Simulation summary

Crystal & Case & Theory & Remark & Adsorption energy of the intact molecule, negative when bound [eV] \\
\hline
TiN (100), bare & tricarbonyl(trimethylenemethane)ruthenium adsorbed on a full inhibitor layer of HCOOH (bound by HCOOH → CHO2* + ½ H2; 5.6 per nm²), less one molecule per cell,, supercell area of 1.78 nm² & rev-vdW-DF2//r2SCAN+rVV10 & not checked against measurements & -0.84 \\